Calculated properties

Q: What does HSE06 (partly with r2SCAN force constants) + T-matrix and Boltzmann transport give for a vanadium dopant on a C site in 4H-silicon carbide (4H, C k site, +3 charge state, off-center V, resembling a vacancy–interstitial pair, free-carrier scattering neglected, defect concentration 1×10²⁰ cm⁻³) (remark: the same calculation in r2SCAN missed its lab check on dopants that give free carriers; the defect's scattering is probably a little low; from a small supercell, whose images affect the defect strongly)?
A: The average phonon-defect scattering rate at 2 THz due to force-constant changes only is 0.53 ns⁻¹, the average phonon-defect scattering rate at 3 THz due to force-constant changes only is 4.2 ns⁻¹, the average phonon-defect scattering rate at 4 THz due to force-constant changes only is 35 ns⁻¹, the average phonon-defect scattering rate at 6 THz due to force-constant changes only is 130 ns⁻¹, the average phonon-defect scattering rate at 8 THz due to force-constant changes only is 190 ns⁻¹ and the average phonon-defect scattering rate at 12 THz due to force-constant changes only is 230 ns⁻¹.